Computed values

At the DFT (r2SCAN) level, missing O atom near the interface of amorphous ZrO$_{2}$ with amorphous Al$_{2}$O$_{3}$ (1.9 Å into the amorphous Al2O3 from interface 1, total charge +1, reaction: H in the O vacancy → the vacancy + H on a nearby anion) (remark: one path at one site in one model; the products have a lower arrangement; not checked against measurements) shows a reverse barrier of 1.07 eV. According to DFT (r2SCAN), ZnO in the P63mc structure containing 8.8×10²⁰ antimony impurities per cubic centimeter on 2.08% of the zinc lattice positions (non-SOC calculation, ordered array of charge-neutral dopants, undoped r2SCAN cell parameters, dopant point group 3m) (remark: the same calculation in HSE06 missed its lab check; another form is close in energy, and other methods may prefer it) has a rigid-band optical mass m*$_{opt}$ along c of the undoped crystal at matched electron density of 0.425 mₑ and an optical mass tensor component normal to c for undoped host bands rigidly filled to the same electron density of 0.444 mₑ. At the LAK on r2SCAN geometries level, an In atom (neighbours O at 2.04, 2.06, 2.11 and 2.18 Å; nearest metal Ga at 3.06 Å; 2.29 Å from the defect) at an O vacancy (charge +1; the missing O was bonded to 2 In, 1 Ga and 1 Zn; nearest metals Ga at 1.6 Å, In at 2.2 Å, In at 2.3 Å, Zn at 2.6 Å and Ga at 3.2 Å) in amorphous In-Ga-Zn oxide (In:Ga:Zn = 3:1:1) (remark: not checked against measurements; a learned potential made the glass; the structure isn't a minimum in HSE06; it may ionize in a larger cell; the isotropic part lacks core polarization; this form is never the stable one in HSE06) shows an A$_{iso}$(¹¹⁵In) of 171 MHz, a principal value of A(¹¹⁵In) with the smallest magnitude of 163 MHz, a principal hyperfine parameter A$_{ii}$ of ¹¹⁵In (second largest in magnitude) of 165 MHz and a largest-magnitude eigenvalue of the In-115 hyperfine matrix of 183 MHz. At the ωB97X-D3(BJ) level, an intermediate formed when RhF6 undergoes gas-phase ligand exchange with AlCl3 to yield RhClF5 and AlCl2F (quartet, whose only reacting bonds are the old Rh-F and the new Al-F) shows a S − S(separated reactants) at 298 K and 1 bar of -120.7 J/(mol K), a d(F–Al) of the shorter extra bond linking the two reactants of 1.78 angstrom, a F–Al Mayer bond order (shorter extra bond linking the reactants) of 0.69, a r(F-Al) for the longer additional inter-reactant bond of 1.79 angstrom, a MBO(F–Al) for the longer additional inter-reactant bond of 0.69 and a total Hirshfeld charge of the reactant 1 fragment of -0.49 e. According to rev-vdW-DF2, a 3-layer stack of WS2 in AbA CaC AbA stacking (sites lettered from the bottom, anions in capitals, doped by two symmetric gates, carriers at 300 K, atoms held fixed, steps are vacuum above minus below, each extrapolated to the plane midway between the outermost atoms) (remark: the same calculation in r2SCAN+rVV10 missed its lab check) has a ΔV at n$_{h}$ = 3×10¹³ cm⁻² of 0.0 mV, a ΔV at n$_{h}$ = 1×10¹³ cm⁻² of 0.0 mV, a ΔV at n$_{h}$ = 0.3×10¹³ cm⁻² of 0.0 mV, a step in electrostatic potential with no mobile charge carriers of 0.0 mV, an electrostatic potential step at n$_{e}$ = 0.3×10¹³ cm⁻² of 0.0 mV and an electrostatic potential step at n$_{e}$ = 1×10¹³ cm⁻² of 0.0 mV. At the transition-state theory on ωB97M(2)//PBE0-D3(BJ) level, the gas-phase reaction Hf(iBu)(NMe2)3 → HfH(NMe2)3 + Me2C=CH2 (remark: not checked against measurements) shows a log10 of the high-pressure-limit rate constant in s⁻¹ at 200 °C of -1.3, a log10 of the high-pressure-limit rate constant in s⁻¹ at 300 °C of 1.2 and a log10 of the high-pressure-limit rate constant in s⁻¹ at 400 °C of 3.0. According to LAK on r2SCAN geometries, an O atom (bonded to 3 Ga at 1.86 to 1.93 Å) in melt-quenched amorphous InGaZnO$_{4}$ (quench rate 270 K/ps) (sample 5, generated by quenching, no defect introduced) (remark: such values missed their lab check; a learned potential made the glass) has a C_Q(¹⁷O) of 6.12 MHz. According to r2SCAN ΔSCF on r2SCAN+rVV10 geometries, an N atom (bonded to 2 H and C, and to Ti of the surface) of intact adsorbed aniline on clean C54-TiSi$_{2}$(001) slab (adsorbed at an areal density of 0.64/nm²) (remark: not checked against measurements; the thin slab distorts; the surface is metastable, as it has a lower form; a bond of the surface opens) has a core-level N 1s binding-energy shift (relative to N bonded to 2 H and C in gaseous aniline, after adding the adsorbate-free surface's work function) of -0.56 eV, an initial-state part of the N 1s shift (relative to N bonded to 2 H and C in gaseous aniline, after adding the adsorbate-free surface's work function) of 1.77 eV and a final-state (screening) part of the N 1s shift (relative to N bonded to 2 H and C in gaseous aniline, after adding the adsorbate-free surface's work function) of -2.33 eV. At the r2SCAN+rVV10 level, FE BaTiO$_{3}$ (tetragonal, P4mm, (001) orientation) between the Ru-terminated faces of two RuAl(001) electrodes shorted together (17-cation-layer film, TiO$_{2}$ termination, CsCl-structured RuAl strained to the film lattice, abrupt monodomain model) (remark: not checked against measurements; the electrode is strained by up to 5.9%) shows a through-thickness strain in the middle of the film relative to bulk strained to the same in-plane lattice of -0.6 %. According to r2SCAN+rVV10, GaN (wurtzite), Sr content 25% and Zr content 25% of cation sites (fully relaxed, single Ga$_{24}$Sr$_{12}$Zr$_{12}$N$_{48}$ SQS) has an average Born effective charge of Ga perpendicular to the c axis of 2.78 e, a mean BEC of Ga along c of 2.86 e, an average Born effective charge of Sr perpendicular to the c axis of 2.37 e, a mean BEC of Sr along c of 2.41 e, an average Born effective charge of Zr perpendicular to the c axis of 3.86 e and a mean BEC of Zr along c of 3.96 e. According to DFT (PBEsol), Ta migration by the interstitial mechanism in diamond-cubic Ge (Fd-3m) (path: the lowest for long-range travel, charge +2) (remark: the same calculation in r2SCAN missed its lab check) has a volume of migration, defined as +∂E$_{m}$/∂p of 15.4 Å³, a dE_m/dε for in-plane biaxial strain, (001) plane (ε > 0 in tension) of -76 meV/%, a min. dE_m/dε over orientations (uniaxial stress ∥ [110], tensile ε > 0) of -50 meV/% and a highest change in migration barrier per unit tensile strain over all orientations, uniaxial stress along [110] of -24 meV/%. According to DFT-LDA, a 5-layer stack of WSe2 in AbA BcB CaC AbA CaC stacking (stacking listed bottom to top, anions in uppercase) (remark: not checked against measurements) has a VBM relative to the vacuum level above of -5.049 eV and a CBM energy referenced to the top-surface vacuum level of -4.107 eV. At the DFT (r2SCAN) level, Si$_{\mathrm{Al}}$ in sapphire (Al$_{2}$O$_{3}$) (ground-state configuration in each charge state) (remark: not checked against measurements) shows a relaxation volume in charge state +1 with the Fermi level at the valence band maximum of -2.4 Å³, a relaxation volume in charge state +1 with the Fermi level at the conduction band minimum of 5.6 Å³, a change in formation energy per unit tensile biaxial strain in the (001) plane for charge state +1 with the Fermi level at the valence band maximum of 148 meV/% and a dE^f/dε under [100] uniaxial tension, charge state +1, E$_{F}$ = E$_{V}$ of 52 meV/%. At the scalar-relativistic CCSD(T) level, an isolated pair of neutral Sb and Hg atoms (lowest electronic state found, relative to the separate atoms) (remark: not checked against measurements) shows a V(r = 1.5 Å) of 40.37 eV, a V(r = 1.6 Å) of 26.47 eV, a V(r = 1.8 Å) of 11.38 eV, a V(r = 2 Å) of 4.868 eV, a V(r = 2.2 Å) of 2.132 eV and a V(r = 2.4 Å) of 1.071 eV. According to ωB97M-V//ωB97X-D3(BJ), the gas-phase ion-pair formation e⁻ + NiCp2 → NiCp⁺ + Cp⁻ + e⁻ (remark: not checked against measurements) has a reaction threshold energy from thermochemistry at 0 K of 8.52 eV. According to CCSD(T)//ωB97X-D3(BJ), gaseous MoCl3Br2 (name: dibromotrichloromolybdenum) (remark: not checked against measurements; a ground state's spin is unsure) has an adiabatic IE of 8.97 eV. According to DFT (r2SCAN), an O atom (bonded to 3 In and 1 Zn; 2.93 Å from the defect) at interstitial H (charge -1; as H on metal; nearest metals Zn at 1.7 Å, Zn at 1.8 Å, In at 2.6 Å, In at 2.9 Å and Ga at 3.0 Å) in amorphous multicomponent oxide with In, Ga and Zn cations in a mole ratio of 5:1:6 (remark: such values missed their lab check; a learned potential made the glass; usually not the lowest form at this charge) has a C_Q(¹⁷O) of 4.22 MHz and an electric-field-gradient (EFG) asymmetry η of 0.61. According to scalar-relativistic r2SCAN, an isolated neutral Y–Te atom pair (lowest-energy state found, μ > 0 for Te(δ+) polarity) has a net electric dipole at a pair distance of 2.4 Å of -5.79 D. At the HSE06-D3(BJ)//r2SCAN+rVV10 with a ωB97M-V cluster correction level, the etch step (*Si)2(*SiCl)Si• + HBr(g) → (*Si)2(*SiCl)SiBr + H(g) (the dangling bond taking Br from HBr) on Si(100)-(2×1):Cl with one Cl on each dimer atom (surface unit cell of 1.18 nm²) (remark: r2SCAN+rVV10 missed its lab check on barriers; semilocal DFT tends to lower or remove radicals' barriers) shows an E$_{a}$ from the adsorbed state of 0.81 eV, a TS energy relative to separated reactants of 0.52 eV, a reverse activation barrier relative to the adsorbed products of 0.30 eV and an overall energy barrier, desorption included (largest energy rise from any state to any later state) of 0.81 eV. According to transition-state theory on r2SCAN+rVV10, the reaction CH3* + H* → CH4(g) (recombinative desorption) at two neighbouring rebonded atoms at a step's foot (Ge-CH3 and Ge-H) on otherwise Cl-covered Si(001)-2×1 with rebonded SB steps (4.73 nm² cell) (remark: this method missed its lab check on barriers; a state with two lone dangling bonds may have a lower, spin-polarized form) has a base-10 logarithm of the barrier-crossing rate constant in s⁻¹ at 400 °C of -4.4, a base-10 logarithm of the barrier-crossing rate constant in s⁻¹ at 600 °C of -0.3, a base-10 logarithm of the barrier-crossing rate constant in s⁻¹ at 800 °C of 2.2 and a base-10 logarithm of the barrier-crossing rate constant in s⁻¹ at 1000 °C of 3.9. At the ωB97X-D3(BJ) level, gaseous Y(EtCp)⁻ (doublet, anion of: (ethylcyclopentadienyl)yttrium) shows a zero-point energy E$_{ZP}$ of 3.776 eV. According to hybrid DFT (HSE06), the arsenic dangling bond with two Ga back-bond neighbors near the interface between Al$_{2}$O$_{3}$ and As-terminated GaAs(001) (0.7 Å beneath the top (001) surface of GaAs, As-terminated, in contact with Al$_{2}$O$_{3}$, interface 1) (remark: one site in one model; this method failed its lab check on Si and SiC) has a trap energy E$_{T}$ − E$_{V}$ for the +1/-1 transition, with respect to the GaAs valence band of 0.86 eV. According to transition-state theory on HSE06-D3(BJ)//r2SCAN+rVV10, the reaction Hf(NMe2)4 → Hf(NMe2)3* + NMe2* (Hf(NMe2)4 = tetrakis(dimethylamido)hafnium) on amorphous HfO$_{2}$ with 6.7×10¹⁴ OH/cm² (surface cell area 1.19 nm², p = 10 Pa) (remark: r2SCAN+rVV10 missed its lab check on sticking probabilities; includes a rearrangement of the surface; one patch of a glass that a learned potential made; with estimated vibrations) has a log10 of the rate constant from the adsorbed state in s⁻¹ at 250 °C of 11.9. According to harmonic transition-state theory on rev-vdW-DF2, the elementary step CH$_{3}$N* + * → CH$_{3}$* + N* on TaSi$_{2}$(10$\bar{1}$2) with Si termination (remark: this method missed its lab check on barriers; the surface itself rearranges) has a decadic logarithm of the forward rate coefficient in s⁻¹ at 200 °C of -4.7, a decadic logarithm of the forward rate coefficient in s⁻¹ at 300 °C of -1.5, a decadic logarithm of the forward rate coefficient in s⁻¹ at 400 °C of 0.8 and a log10 of the reverse rate coefficient in s⁻¹ per surface site at 300 °C, for unit coverages of the reacting species of -4.7.